* SnGe2O6 (C222, no. 21): DFT (PBE) (remark: doubtful: it includes the strain energy of another functional's geometry) formation energy -1.40 eV atom⁻¹